DFT results

compound	space group	theory	result
Li2Cr2SnO6	Cmce	r2SCAN+U	per-atom electron population of the occupied Cr(3d) states 4.1; barycentre of the filled part of the Cr 3d band referenced to the valence band edge E_v -2.02 eV; per-atom electron population of the occupied Sn(5s) states 0.7; barycentre of the filled part of the Sn 5s band referenced to the valence band edge E_v -6.68 eV; per-atom electron population of the occupied Sn(5p) states 0.9; barycentre of the filled part of the Sn 5p band referenced to the valence band edge E_v -4.68 eV
Mg2Mn3O8	P63mc	r2SCAN+U	per-atom electron population of the occupied Mn(3d) states 4.8; barycentre of the filled part of the Mn 3d band referenced to the valence band edge E_v -4.08 eV; per-atom electron population of the occupied O(2p) states 5.1; barycentre of the filled part of the O 2p band referenced to the valence band edge E_v -2.97 eV
Hf3IrPd2Al3	P-62m	r2SCAN meta-GGA	per-atom electron population of the occupied Hf(5d) states 2.9; occupied Hf 5d band centre relative to E_F -2.54 eV; per-atom electron population of the occupied Ir(5d) states 8.1; occupied Ir 5d band centre relative to E_F -3.36 eV; per-atom electron population of the occupied Pd(4d) states 9.1; occupied Pd 4d band centre relative to E_F -4.20 eV
CsPd2Bi	Pmmn	r2SCAN+rVV10	per-atom electron population of the occupied Bi(6p) states 3.6; occupied Bi 6p band centre relative to E_F -2.90 eV
SrLa₂Te₄	I4̄2d	r2SCAN+rVV10	per-atom electron population of the occupied La(5d) states 1.9; per-atom electron population of the occupied La(4f) states 0.2; barycentre of the filled part of the La 4f band referenced to the valence band edge E_v -1.14 eV; per-atom electron population of the occupied Te(5s) states 1.7; barycentre of the filled part of the Te 5s band referenced to the valence band edge E_v -10.27 eV; per-atom electron population of the occupied Te(5p) states 4.7
C₉H₁₀BF₃N₃P	P2₁	r2SCAN+rVV10	per-atom electron population of the occupied C(2p) states 2.9; barycentre of the filled part of the C 2p band referenced to the valence band edge E_v -4.19 eV; per-atom electron population of the occupied H(1s) states 0.7; barycentre of the filled part of the H 1s band referenced to the valence band edge E_v -5.12 eV; per-atom electron population of the occupied B(2p) states 1.0; barycentre of the filled part of the B 2p band referenced to the valence band edge E_v -5.73 eV
CoNi₄Zn₅	P4/mmm	r2SCAN meta-GGA	per-atom electron population of the occupied Co(3d) states 7.9; occupied Co 3d band centre relative to E_F -2.39 eV; per-atom electron population of the occupied Ni(3d) states 9.1; occupied Ni 3d band centre relative to E_F -1.77 eV; per-atom electron population of the occupied Zn(3d) states 10; occupied Zn 3d band centre relative to E_F -7.47 eV
Ba5Bi3O	I4/mcm	r2SCAN+rVV10	per-atom electron population of the occupied Ba(5p) states 5.9; barycentre of the filled part of the Ba 5p band referenced to the valence band edge E_v -13.60 eV; per-atom electron population of the occupied Bi(6s) states 1.8; barycentre of the filled part of the Bi 6s band referenced to the valence band edge E_v -9.79 eV; per-atom electron population of the occupied Bi(6p) states 4.6; barycentre of the filled part of the Bi 6p band referenced to the valence band edge E_v -1.24 eV
K4BaV6O18	R3c	r2SCAN meta-GGA	per-atom electron population of the occupied K(3p) states 6.0; barycentre of the filled part of the K 3p band referenced to the valence band edge E_v -10.93 eV; per-atom electron population of the occupied Ba(5p) states 6.0; barycentre of the filled part of the Ba 5p band referenced to the valence band edge E_v -9.60 eV; per-atom electron population of the occupied V(3d) states 3.0; barycentre of the filled part of the V 3d band referenced to the valence band edge E_v -2.82 eV
ScPt₉Ga₂	P4/mmm	r2SCAN meta-GGA	per-atom electron population of the occupied Ga(4p) states 2.1; occupied Ga 4p band centre relative to E_F -5.00 eV
Ti₄CuAlC₂	P6̄m2	r2SCAN meta-GGA	per-atom electron population of the occupied Ti(3d) states 2.8; occupied Ti 3d band centre relative to E_F -2.26 eV; per-atom electron population of the occupied Cu(3d) states 9.7; occupied Cu 3d band centre relative to E_F -3.08 eV; per-atom electron population of the occupied Al(3p) states 2.4; occupied Al 3p band centre relative to E_F -2.55 eV
C₈H₂₀I₄N₂Pb	P2₁/c	r2SCAN+rVV10	per-atom electron population of the occupied Pb(6p) states 1.6; barycentre of the filled part of the Pb 6p band referenced to the valence band edge E_v -3.19 eV; per-atom electron population of the occupied C(2p) states 2.9; barycentre of the filled part of the C 2p band referenced to the valence band edge E_v -4.75 eV; per-atom electron population of the occupied I(5p) states 5.5; barycentre of the filled part of the I 5p band referenced to the valence band edge E_v -1.24 eV
Cs₄HBr₂F	P2/m	r2SCAN+rVV10	per-atom electron population of the occupied F(2p) states 5.9; barycentre of the filled part of the F 2p band referenced to the valence band edge E_v -2.82 eV
FeHPO₄	Pnma	r2SCAN+U	per-atom electron population of the occupied O(2p) states 5.1; barycentre of the filled part of the O 2p band referenced to the valence band edge E_v -4.42 eV
Ca₄HfTa₃N₈	R3̄m	r2SCAN meta-GGA	per-atom electron population of the occupied Hf(5d) states 2.1; occupied Hf 5d band centre relative to E_F -4.94 eV; per-atom electron population of the occupied Ta(5d) states 2.9; occupied Ta 5d band centre relative to E_F -4.84 eV; per-atom electron population of the occupied N(2p) states 4.4; occupied N 2p band centre relative to E_F -4.65 eV
Fr₂KMo₃F₁₂	R3̄m	r2SCAN+U	per-atom electron population of the occupied K(3p) states 6.0; barycentre of the filled part of the K 3p band referenced to the valence band edge E_v -12.01 eV; per-atom electron population of the occupied Mo(4d) states 3.8; barycentre of the filled part of the Mo 4d band referenced to the valence band edge E_v -2.87 eV; per-atom electron population of the occupied F(2p) states 5.7; barycentre of the filled part of the F 2p band referenced to the valence band edge E_v -4.59 eV
Ba3Pd8Ag	R3m	r2SCAN meta-GGA	per-atom electron population of the occupied Ba(5p) states 5.9; occupied Ba 5p band centre relative to E_F -13.21 eV; per-atom electron population of the occupied Pd(4d) states 9.5; occupied Pd 4d band centre relative to E_F -2.31 eV; per-atom electron population of the occupied Ag(4d) states 9.9; occupied Ag 4d band centre relative to E_F -4.39 eV
clinopyroxene NaInGe₂O₆	-	r2SCAN meta-GGA	per-atom electron population of the occupied Ge(4p) states 1.0; barycentre of the filled part of the Ge 4p band referenced to the valence band edge E_v -3.98 eV; per-atom electron population of the occupied O(2p) states 5.0; barycentre of the filled part of the O 2p band referenced to the valence band edge E_v -2.28 eV
La₆Ti₃O₅Se₉	C2/m	r2SCAN meta-GGA	per-atom electron population of the occupied La(5d) states 1.4; occupied La 5d band centre relative to E_F -3.84 eV; per-atom electron population of the occupied La(4f) states 0.2; occupied La 4f band centre relative to E_F -3.03 eV; per-atom electron population of the occupied Ti(3d) states 2.3; occupied Ti 3d band centre relative to E_F -3.23 eV
In(SeO3)Cl	Pbca	r2SCAN+rVV10	per-atom electron population of the occupied Cl(3p) states 5.4; barycentre of the filled part of the Cl 3p band referenced to the valence band edge E_v -1.64 eV; per-atom electron population of the occupied O(2p) states 4.8; barycentre of the filled part of the O 2p band referenced to the valence band edge E_v -2.59 eV
Hf₄Ta₂Ga₃C₃	C2/c	r2SCAN meta-GGA	per-atom electron population of the occupied Ga(4p) states 2.2; occupied Ga 4p band centre relative to E_F -2.74 eV; per-atom electron population of the occupied C(2p) states 3.3; occupied C 2p band centre relative to E_F -4.15 eV
V3WMo3	P21/m	r2SCAN meta-GGA	per-atom electron population of the occupied V(3d) states 3.9; occupied V 3d band centre relative to E_F -1.58 eV; per-atom electron population of the occupied W(5d) states 5.0; occupied W 5d band centre relative to E_F -2.32 eV; per-atom electron population of the occupied Mo(4d) states 5.3; occupied Mo 4d band centre relative to E_F -2.48 eV
Hf₂ON₂	P1	r2SCAN meta-GGA	per-atom electron population of the occupied Hf(5d) states 1.9; barycentre of the filled part of the Hf 5d band referenced to the valence band edge E_v -3.52 eV; per-atom electron population of the occupied O(2p) states 4.9; barycentre of the filled part of the O 2p band referenced to the valence band edge E_v -4.44 eV; per-atom electron population of the occupied N(2p) states 4.2; barycentre of the filled part of the N 2p band referenced to the valence band edge E_v -2.34 eV
Y₂Pt₃AuSn₄	P4̄m2	r2SCAN meta-GGA	per-atom electron population of the occupied Y(4d) states 2.0; occupied Y 4d band centre relative to E_F -2.31 eV; per-atom electron population of the occupied Pt(5d) states 9.1; occupied Pt 5d band centre relative to E_F -3.73 eV; per-atom electron population of the occupied Au(5d) states 9.6; occupied Au 5d band centre relative to E_F -5.28 eV
RhSCl	P3m1	r2SCAN+rVV10	per-atom electron population of the occupied Rh(4d) states 7.8; barycentre of the filled part of the Rh 4d band referenced to the valence band edge E_v -2.58 eV; per-atom electron population of the occupied S(3p) states 4.2; barycentre of the filled part of the S 3p band referenced to the valence band edge E_v -3.75 eV; per-atom electron population of the occupied Cl(3p) states 5.4; barycentre of the filled part of the Cl 3p band referenced to the valence band edge E_v -3.85 eV
Pt₂PdSb	P4/mmm	r2SCAN meta-GGA	per-atom electron population of the occupied Sb(5p) states 3.0; occupied Sb 5p band centre relative to E_F -5.71 eV
Nb₂VMo₂	R3̄m	r2SCAN meta-GGA	per-atom electron population of the occupied Nb(4d) states 4.3; occupied Nb 4d band centre relative to E_F -2.08 eV; per-atom electron population of the occupied V(3d) states 3.8; occupied V 3d band centre relative to E_F -1.53 eV; per-atom electron population of the occupied Mo(4d) states 5.3; occupied Mo 4d band centre relative to E_F -2.07 eV
BaY₂O₂	I4/mmm	r2SCAN+rVV10	per-atom electron population of the occupied Ba(5p) states 6.0; occupied Ba 5p band centre relative to E_F -14.40 eV; per-atom electron population of the occupied Y(4d) states 1.3; occupied Y 4d band centre relative to E_F -4.55 eV; per-atom electron population of the occupied O(2p) states 4.9; occupied O 2p band centre relative to E_F -5.88 eV
Sc₆Ru₅Au	Immm	r2SCAN meta-GGA	per-atom electron population of the occupied Sc(3d) states 1.8; occupied Sc 3d band centre relative to E_F -1.86 eV; per-atom electron population of the occupied Ru(4d) states 7.6; occupied Ru 4d band centre relative to E_F -1.72 eV; per-atom electron population of the occupied Au(5d) states 9.5; occupied Au 5d band centre relative to E_F -5.40 eV
TiNi₂Au	Pmmn	r2SCAN meta-GGA	per-atom electron population of the occupied Ti(3d) states 2.9; occupied Ti 3d band centre relative to E_F -2.39 eV; per-atom electron population of the occupied Ni(3d) states 8.9; occupied Ni 3d band centre relative to E_F -1.84 eV; per-atom electron population of the occupied Au(5d) states 9.5; occupied Au 5d band centre relative to E_F -5.70 eV
Ba3As14	P21/c	r2SCAN+rVV10	per-atom electron population of the occupied Ba(5p) states 6.0; barycentre of the filled part of the Ba 5p band referenced to the valence band edge E_v -13.22 eV; per-atom electron population of the occupied As(4s) states 1.7; barycentre of the filled part of the As 4s band referenced to the valence band edge E_v -10.22 eV; per-atom electron population of the occupied As(4p) states 3.5; barycentre of the filled part of the As 4p band referenced to the valence band edge E_v -2.73 eV
NpRh₃H	Pm3̄m	r2SCAN meta-GGA	per-atom electron population of the occupied H(1s) states 1.0; occupied H 1s band centre relative to E_F -7.67 eV